Compound; Method; Remark; Thermodynamic threshold energy at 0 K [eV]
gas-phase dissociative electron attachment e⁻ + ZnH(tBu) → Zn(tBu) + H⁻; r²SCAN-D4//ωB97X-D3(BJ); not checked against measurements; 2.39
dissociative electron ionisation of an isolated GeF2(NH2)2 molecule into GeF2(NH2)⁺, neutral NH2 and 2 outgoing electrons; ωB97M-V//ωB97X-D3(BJ); not checked against measurements; 12.28
ScO + Br⁻ channel of DEA to gaseous ScOBr; r²SCAN-D4//ωB97X-D3(BJ); not checked against measurements; 0.93
gas-phase dissociative electron attachment e⁻ + Ta(NEt)I3 → Ta(NEt)I2 + I⁻; PBE0-D3(BJ)//ωB97X-D3(BJ); not checked against measurements; 0.56
LuI + I⁻ channel of DEA to gaseous LuI2; B2GP-PLYP-D3(BJ)//ωB97X-D3(BJ); not checked against measurements; 0.09
electron-impact ion-pair formation from gas-phase GeI3 giving GeI2⁺ and I⁻; ωB97M-V//ωB97X-D3(BJ); not checked against measurements; 7.00
gas-phase dissociative ionization e⁻ + CoCp(OH2) → CoCp + H2O⁺ + 2 e⁻; PBE0-D3(BJ)//ωB97X-D3(BJ); not checked against measurements; 13.21
electron-impact ion-pair formation from gas-phase GeOBr2 giving GeBr2⁺ and O⁻; r²SCAN-D4//ωB97X-D3(BJ); not checked against measurements; 11.54